monoclinic MgHg2SeTe2 (Cm) was studied in MS0 (remark: doubtful: the gap is so narrow that the bands may be inverted), where its direction-averaged hole mass m_h (harmonic mean) equals 0.075 m₀.